Q: What does r²SCAN+rVV10 give for P (phosphorus) (Pmna)?
A: The layer thickness between outermost nuclei is 2.09 Å, the layer spacing in the crystal is 5.68 Å and the shortest contact between layers is 3.63 Å.